Simulation summary

Calculations on a bilayer of α-In2Se3-type Al2Te3 (fourfold side down) on α-In2Se3-type Al2Te3 (fourfold side up) in AcBbA AcCbA stacking (stacking listed bottom to top, anions in uppercase) with LDA (remark: not checked against measurements) yield an energy relative to AcBbA BaAcB stacking of 72.96 meV per unit cell and a vertical distance between the nearest atomic planes of adjacent layers of 4.201 angstrom.
Calculations on a bilayer of α-In2Se3-type Al2Se3 (fourfold side down) on α-In2Se3-type Al2Se3 (fourfold side up) in AcBbA CbBaC stacking (stacking listed bottom to top, anions in uppercase) with LDA (remark: not checked against measurements) yield an energy relative to AcBbA BaAcB stacking of -1.20 meV per unit cell, a vertical distance between the nearest atomic planes of adjacent layers of 3.174 angstrom, an interlayer C-mode frequency (rigid-layer approximation) of 13.7 cm⁻¹ and a wavenumber of the rigid-layer breathing mode of 24.6 cm⁻¹.